Calculated properties

| crystal | symmetry | theory | shear modulus G [GPa] | E-modulus [GPa] | transverse contraction ratio | density ρ [g/cm3] | modulus of hydrostatic compression [GPa] | AU |
|---|---|---|---|---|---|---|---|---|
| Nb3Mo3SnSi | R3, No. 146 | DFT (r2SCAN) | 111 | 285 | 0.28 | 8.97 | 213 | 0.14 |
| Y2ZnGa | Fm-3m, No. 225 | DFT (r2SCAN) | 44.4 | 110 | 0.24 | 5.75 | 69.4 | 0.68 |
| Ca6Sn2NS | Fm-3m, No. 225 | r²SCAN+rVV10 | 33.8 | 83.2 | 0.23 | 3.36 | 51.3 | 0.01 |
| La2MgAl3 | P63/mmc, No. 194 | DFT (r2SCAN) | 47.3 | 113 | 0.20 | 4.49 | 62.3 | 0.01 |